- the gas-phase abstraction Al(CH3)3 + Cl → Al(CH2)(CH3)2 + HCl: ωB97X-D3(BJ) Hirshfeld atomic charge of aluminum in product 1 0.56 e, d(Cl–H) of the new bond in the second product 1.28 Å, second-product Mayer bond order for the newly created Cl–H bond 0.99, Hirshfeld atomic charge of Cl in the second reaction product -0.13 e